{"formula": "MgZrSb", "sg": "P4/nmm", "xc": "SevenNet-0 (machine-learned potential)", "elastic constant C44 [GPa]": 9.26, "Poisson's ratio (Hill average)": 0.386, "longitudinal speed of sound in a polycrystal [km/s]": 3.486, "transverse speed of sound in a polycrystal [km/s]": 1.504, "elastic Debye temperature [K]": 175.2}
{"formula": "L12 TiRh3 (111)", "case": "13.2 Å slab", "xc": "r2SCAN+SOC", "density of states within about 0.2 eV of the Fermi level [states/eV per atom]": 0.958}
{"formula": "lead selenide (10-10)", "sg": "P6_3/mmc", "case": "10.9 Å slab", "xc": "PBEsol", "surface energy [J/m2]": 0.34}
{"formula": "Ta2WC3 (001)", "sg": "I4/mmm", "case": "19.8 Å slab", "xc": "HSE06", "remark": "doubtful: it includes the strain energy of another functional's geometry", "surface energy [J/m2]": 1.35}
{"formula": "SrGeV2O8 (100)", "sg": "C2/m", "case": "12.6 Å slab", "xc": "HSEsol", "ionization energy [eV]": 7.37}
{"formula": "La2ZnCd2Ga2", "sg": "Cm", "xc": "r2SCAN", "volume [Å³/atom]": 23.6}
{"formula": "MoPd3", "sg": "I4/mmm", "xc": "LDA", "density of states within about 0.2 eV of the Fermi level [states/eV per atom]": 0.757, "mean Fermi velocity [10⁵ m/s]": 3.787}
{"formula": "HfSn2Pt2S10", "sg": "P3m1", "case": "neutral copper in an interstitial position, 45-site supercell, all Δμ = 0 relative to the elemental phases", "xc": "rVV10", "formation energy [eV]": 0.30}
{"formula": "Ta2Ru", "sg": "I4/mmm", "case": "(001) surface, 9.7 Å film", "xc": "PBEsol", "surface energy [J/m2]": 3.78}
{"formula": "tetragonal strontium hafnate", "xc": "r2SCAN+D3(BJ)-ATM", "calculated widest gap near the Fermi level [eV]": 4.722, "calculated gap between filled and empty levels [eV]": 4.722, "measured": "SrHfO3 (cubic perovskite, Pm-3m): band gap = 6.1 eV"}
{"formula": "CuSbAs2", "sg": "I-42d", "case": "Sn substituting for Sb, 1 in 8", "xc": "LDA", "density of states within about 0.4 eV of the Fermi level [states/eV per atom]": 0.205}
{"formula": "CaBe2Ge2-type ThCo2P2 (100)", "case": "8.0 Å slab", "xc": "r2SCAN", "density of states within about 0.2 eV of the Fermi level [states/eV per atom]": 0.544, "spin polarisation near the Fermi level [%]": 31.00, "largest spin moment on one atom [μB]": 0.656}
{"formula": "CsAuSe3 (001)", "sg": "C2/c", "case": "7.1 Å slab", "xc": "HISS+SOC", "electron affinity [eV]": 2.94}
{"formula": "Cd2Zn3S4Se", "sg": "Imm2", "xc": "Stillinger-Weber (force field)", "bulk modulus [GPa]": 73}
{"formula": "Ta", "sg": "Im-3m", "xc": "r2SCAN+rVV10", "density of states within about 0.4 eV of the Fermi level [states/eV per atom]": 1.263}
{"formula": "Sc9Ga3O2", "sg": "P-3m1", "case": "neutral gallium-site vacancy (site 2 of 2), 28 atoms/cell", "xc": "LDA", "density of states within about 0.4 eV of the Fermi level [states/eV per atom]": 0.963}